a mean-field microkinetic model on RPBE//rev-vdW-DF2 (worse than guessing on published processes) run on thermal ALD of MoSi2 on Si-terminated hexagonal MoSi2(10-11) from Mo((CH3)3CN)2(N(CH3)2)2, then SiH2I2, doses: 10 Pa for 2 s then 100 Pa for 10 s, with 5 s purges (remark: this model missed its lab check; growth from the precursor alone may be false; the model has no sink for the precursor's carbon, so any that stays limits growth; saturation is unsure, as dense layers rebuild the surface; no growth of MoSi2; that may be false, as this functional puts deposition too far uphill) finished: net number of Mo atoms deposited per unit area per cycle at 400 °C = 0.00 atoms/nm², net number of Si atoms deposited per unit area per cycle at 400 °C = 0.00 atoms/nm²
a mean-field microkinetic model on RPBE//rev-vdW-DF2 (worse than guessing on published processes) run on Mo thermal ALD on Mo(111) (precursor: Mo(allyl)Cp(CO)2, reactant: H2O), doses: 10 Pa for 2 s then 100 Pa for 10 s, with 5 s purges (remark: this model missed its lab check; the precursor already loosens a ligand as it lands; the model has no sink for the precursor's carbon, so any that stays limits growth; saturation is unsure, as dense layers rebuild the surface; no growth of Mo, with solid C favoured; that may be false, as this functional puts deposition too far uphill) finished: net number of Mo atoms deposited per unit area per cycle at 100 °C = 0.00 atoms/nm²